Simulation summary

Compound	Symmetry	Case	Method	Remark	Formation energy [eV]
Ti3SiO8	Cm, No. 8	neutral Vac(O) (site 5 of 8), vs. pure elements, 36 atoms/cell	HSE06	doubtful: it includes the strain energy of another functional's geometry	5.31
Ba2IrAgN	P4/mmm, No. 123	neutral Vac(Ba), vs. pure elements, 30 atoms/cell	r2SCAN+SOC	doubtful: it includes the strain energy of another functional's geometry	2.52
LiRuF6	P312	neutral He interstitial, 24-atom cell, from the pure elements	PBEsol	-	0.56
CoAgCu6	P4/mmm, No. 123	neutral Co(Cu) (next to 4 Co and 8 Cu), vs. pure elements, 32 atoms/cell	PET-OMat-S (machine-learned potential)	-	0.10
Ru2Ni3CuAl6	P4mm, No. 99	neutral Cu(Ru) (site 2 of 2), vs. pure elements, 48 atoms/cell	PBEsol	doubtful	0.37
Sr4OCl6	P63mc, No. 186	neutral He(i), vs. pure elements, 44 atoms/cell	r²SCAN	-	0.14
Ca2VO3	C2/m, No. 12	neutral Va(Ca), vs. pure elements, 48 atoms/cell	PBEsol	-	2.37
Ca6ZnAl	C2/m, No. 12	neutral Zn(i), vs. pure elements, 32 atoms/cell	r²SCAN	-	0.09
MgPt2Si2	C2/m, No. 12	neutral Vac(Pt), vs. pure elements, 30 atoms/cell	r²SCAN	-	2.49
HfNiZn11	P-1, No. 2	neutral Vac(Zn) (next to 2 Ni and 8 Zn), vs. pure elements, 26 atoms/cell	vdW-DF2	doubtful: it includes the strain energy of another functional's geometry	-0.59
SrRhAuGa2	P4/nmm, No. 129	neutral Vac(Sr), vs. pure elements, 30 atoms/cell	r2SCAN+SOC	doubtful: it includes the strain energy of another functional's geometry	3.80
Ta2RuNiSi2	R3m	neutral Si interstitial, 24-atom cell, from the pure elements	LDA	doubtful: it includes the strain energy of another functional's geometry	1.03
HfTi5N6	P4/mmm, No. 123	neutral Ti(Hf), vs. pure elements, 48 atoms/cell	optB88-vdW	doubtful: it includes the strain energy of another functional's geometry	-0.43
Ta2TiC2Si	I4mm, No. 107	neutral Vac(Si), vs. pure elements, 30 atoms/cell	PBEsol	-	1.78
ZrRh2Cu	Fm-3m, No. 225	neutral Zr(Cu), vs. pure elements, 32 atoms/cell	WC	doubtful: it includes the strain energy of another functional's geometry	-2.06
Y2PdAg	P4/mmm	neutral C interstitial, 32-atom cell, from the pure elements	PBEsol	-	0.24
GaAlPSb	P3m1, No. 156	neutral Sb(P) (site 1 of 3), vs. pure elements, 48 atoms/cell	r²SCAN	-	0.55
ScFeGe	P4/nmm	neutral Sc vacancy, 24-atom cell, from the pure elements	PBEsol	-	3.29
Y3Au2Ag3	P31m, No. 157	neutral C(i), vs. pure elements, 24 atoms/cell	WC	doubtful: it includes the strain energy of another functional's geometry	1.68
Nb2MoRu9	P4/mmm, No. 123	neutral Ru(Nb), vs. pure elements, 48 atoms/cell	PBEsol	-	1.06
Zr3Ni4Si4	Immm	neutral Si interstitial, 33-atom cell, from the pure elements	PBEsol	-	2.22
Zr4C2NO	R-3m, No. 166	neutral Vac(N), vs. pure elements, 32 atoms/cell	r²SCAN	-	3.29
ordered W1.5Mo1.5Al	R32, No. 155	neutral Vac(W), vs. pure elements, 32 atoms/cell	PBEsol	-	3.51
Al7P3As4	R3m, No. 160	neutral As(Al) (site 1 of 7), vs. pure elements, 42 atoms/cell	PBEsol	-	2.40
Ga3Al3N5P	Pm, No. 6	neutral Vac(Ga) (site 2 of 3), vs. pure elements, 24 atoms/cell	r²SCAN	-	2.33
Ba2Pt4NiGe3	P-4m2, No. 115	neutral Vac(Ge) (4-fold site), vs. pure elements, 30 atoms/cell	MACE-MPA-0 (machine-learned potential)	-	1.29
Ga6AlPAs6	R3m, No. 160	neutral Vac(Ga) (site 6 of 6), vs. pure elements, 42 atoms/cell	SevenNet-0 (machine-learned potential)	-	2.17
Sc2MoAl3	R-3m, No. 166	neutral Sc(Al), vs. pure elements, 24 atoms/cell	r²SCAN	-	1.71
Pt2Pd	I4/mmm	neutral Pt vacancy, 27-atom cell, Pd-rich	LDA	doubtful: it includes the strain energy of another functional's geometry	1.87
YScPd	P31m, No. 157	neutral Vac(Pd) (9-fold site), vs. pure elements, 27 atoms/cell	PBEsol	-	3.23
Mn3Fe3Ga2	Pmmm, No. 47	neutral Fe(Ga), vs. pure elements, 32 atoms/cell	SevenNet-l3i5 (machine-learned potential)	doubtful: it relaxed to a cell whose proportions differ from the given one's by over 8%	0.82
GaAl3N2As2	Pm, No. 6	neutral Al(Ga), vs. pure elements, 32 atoms/cell	PET-OMat-S (machine-learned potential)	-	-0.99